Computed values

- Y$_4$PSe$_2$S in P2/m, monoclinic, substitutional Sb impurity at the P site, site fraction 1/4: DFT (PBEsol) electronic density of states near the Fermi level (within about 0.4 eV) 0.386 states/eV per atom
- Pt2Se3Te in C2/m: MS-PBEl electronic density of states near the Fermi level (within about 0.4 eV) 0.305 states/eV per atom
- MgTiFe$_4$ in F$\bar{4}$3m, cubic: optB88-vdW (remark: doubtful) electronic density of states near the Fermi level (within about 0.4 eV) 0.912 states/eV per atom, spin polarization around the Fermi energy -2.37 %, max. atomic spin moment m$_s$ 1.740 μB
- FeCoNiAl in F$\bar{4}$3m, cubic, substitutional Ir impurity at the Co site, site fraction 1/8: DFT (LDA) electronic density of states near the Fermi level (within about 0.4 eV) 1.044 states/eV per atom, spin polarization around the Fermi energy -57.14 %, cell spin magnetic moment 31.29 μB, max. atomic spin moment m$_s$ 2.556 μB
- MoPtNi2 in I4/mmm: r²SCAN+rVV10 electronic density of states near the Fermi level (within about 0.4 eV) 0.800 states/eV per atom
- La$_2$Ir$_3$CuAl$_4$ in C222, orthorhombic, neutral Cu-on-La antisite, supercell size: 30 atoms: DFT (r2SCAN) electronic density of states near the Fermi level (within about 0.4 eV) 0.561 states/eV per atom
- Hf$_2$Zr$_3$C$_2$N$_3$ in Cm, monoclinic, neutral C vacancy (next to 6 Zr), supercell size: 30 atoms: DFT (r2SCAN) electronic density of states near the Fermi level (within about 0.4 eV) 0.280 states/eV per atom
- AlB$_3$N$_3$P in Imm2, orthorhombic: vdW-DF-cx electronic density of states near the Fermi level (within about 0.4 eV) 0.159 states/eV per atom
- PtCo$_2$Rh$_3$Al$_6$ in Cmmm, orthorhombic: hybrid DFT (HSE06) electronic density of states near the Fermi level (within about 0.4 eV) 0.216 states/eV per atom, spin polarization around the Fermi energy 31.54 %, max. atomic spin moment m$_s$ 1.269 μB
- Ca$_2$Pt$_3$AlGe$_4$ in P$\bar{4}$m2, tetragonal, neutral interstitial Ca, supercell size: 30 atoms: BEEF-vdW electronic density of states near the Fermi level (within about 0.4 eV) 0.362 states/eV per atom
- CrNi7 in Fm-3m, Co substituting for Ni (next to 12 Ni), 1 in 28: DFT (PBEsol) electronic density of states near the Fermi level (within about 0.4 eV) 1.518 states/eV per atom, spin polarization around the Fermi energy -5.75 %, cell spin magnetic moment 19.76 μB, max. atomic spin moment m$_s$ 1.946 μB
- Sc7Ga3N2 in Cmmm, neutral N vacancy, 24-atom cell: hybrid DFT (HSE06) electronic density of states near the Fermi level (within about 0.4 eV) 0.477 states/eV per atom
- NbCrB$_8$ in C2/m, monoclinic: hybrid DFT (HSE06) electronic density of states near the Fermi level (within about 0.4 eV) 0.156 states/eV per atom, G$_H$ 226.7 GPa, aggregate Young's modulus Y (VRH) 531.9 GPa, highest Γ-point phonon frequency of the simulation cell 947.2 cm⁻¹, energy of mixing ΔE$_{mix}$ (reference states: CrB$_4$ and NbB$_4$, both in space group Immm) 60.40 meV per atom, Poisson's ratio from the Hill-averaged bulk and shear moduli 0.173
- Mg$_2$Si in P$\bar{6}$2m, hexagonal, neutral Si vacancy (site 1 of 2), supercell size: 54 atoms: MS2 electronic density of states near the Fermi level (within about 0.4 eV) 0.201 states/eV per atom
- Mg$_5$AuZn$_2$ in I4/mcm, tetragonal, substitutional Hg impurity at the Au site, Hg doping level: 25%: DFT (r2SCAN) electronic density of states near the Fermi level (within about 0.4 eV) 0.307 states/eV per atom
- HfPtPdCu in I$\bar{4}$m2, tetragonal, neutral Pd-on-Pt antisite, supercell size: 32 atoms: hybrid DFT (HSE06) electronic density of states near the Fermi level (within about 0.4 eV) 0.298 states/eV per atom
- Sr2Au4AgGa3 in C222, neutral Ag-on-Au antisite (site 1 of 3), 30-atom cell: DFT (r2SCAN) electronic density of states near the Fermi level (within about 0.4 eV) 0.400 states/eV per atom
- body-centered cubic V: DFT (PBEsol) electronic density of states near the Fermi level (within about 0.4 eV) 1.629 states/eV per atom
- La$_2$Ir$_2$Ni in C2/m, monoclinic, substitutional Pt impurity at the Ir site, site fraction 1/12: BEEF-vdW electronic density of states near the Fermi level (within about 0.4 eV) 0.674 states/eV per atom
- Sn$_5$HgSe$_6$ in C2/m, monoclinic: DFT (LDA) electronic density of states near the Fermi level (within about 0.4 eV) 0.311 states/eV per atom
- SrVO$_2$H in P4/mmm, tetragonal, substitutional Ni impurity at the vanadium site, site fraction 1/8: PBEsol+U electronic density of states near the Fermi level (within about 0.4 eV) 0.172 states/eV per atom, spin polarization around the Fermi energy 99.99 %, cell spin magnetic moment 15 μB, max. atomic spin moment m$_s$ 1.818 μB
- Ti$_3$PtO in I4/mcm, tetragonal, substitutional Zr impurity at the Ti site (15-fold site), Zr doping level: 16.7%: DFT (LDA) electronic density of states near the Fermi level (within about 0.4 eV) 0.987 states/eV per atom
- La2RuZn4 in P4/nmm: DFT (r2SCAN) electronic density of states near the Fermi level (within about 0.4 eV) 0.367 states/eV per atom
- Ta8Pt in I4/mmm, neutral Pt-on-Ta antisite (8-fold site), 27-atom cell: hybrid DFT (HSE06) electronic density of states near the Fermi level (within about 0.4 eV) 0.657 states/eV per atom
- ordered Sn$_{0.5}$Ge$_{0.4375}$Si$_{0.0625}$ in P1, triclinic, substitutional Al impurity at the Sn site (site 3 of 8), site fraction 1/16: hybrid DFT (HSE06) electronic density of states near the Fermi level (within about 0.4 eV) 0.112 states/eV per atom
- Ba2FeTaO6 in P4/mmm, neutral O interstitial, 30-atom cell: hybrid DFT (HSE06) (remark: not the ground state) electronic density of states near the Fermi level (within about 0.4 eV) 0.002 states/eV per atom, cell spin magnetic moment 15 μB, max. atomic spin moment m$_s$ 4.171 μB
- Nb$_2$PdSi$_2$ in P4/mbm, tetragonal, substitutional Ti impurity at the Nb site, site fraction 1/12: DFT (PBEsol) electronic density of states near the Fermi level (within about 0.4 eV) 0.541 states/eV per atom
- Ba$_2$Ti$_2$O$_5$ in P4/mmm, tetragonal, neutral Ti vacancy, supercell size: 36 atoms: optB88-vdW electronic density of states near the Fermi level (within about 0.4 eV) 0.335 states/eV per atom
- TiRh$_2$Pd in P4/mmm, tetragonal, neutral Ti-on-Pd antisite, supercell size: 32 atoms: hybrid DFT (HSE06) electronic density of states near the Fermi level (within about 0.4 eV) 0.571 states/eV per atom
- CrCo5As in P4/mmm, Ni substituting for Co (12-fold site), 1 in 20: DFT (r2SCAN) (remark: doubtful) electronic density of states near the Fermi level (within about 0.4 eV) 0.896 states/eV per atom, spin polarization around the Fermi energy -74.17 %, cell spin magnetic moment 6.822 μB, max. atomic spin moment m$_s$ 2.348 μB
- V$_8$Ga$_4$BC$_3$ in R3m, rhombohedral: DFT (LDA) electronic density of states near the Fermi level (within about 0.4 eV) 0.532 states/eV per atom
- CoPt$_3$Ni$_4$ in P4/mmm, tetragonal, substitutional Mn impurity at the Pt site (site 2 of 2), Mn doping level: 16.7%: WC electronic density of states near the Fermi level (within about 0.4 eV) 1.300 states/eV per atom, spin polarization around the Fermi energy -42.05 %, cell spin magnetic moment 13.65 μB, max. atomic spin moment m$_s$ 3.620 μB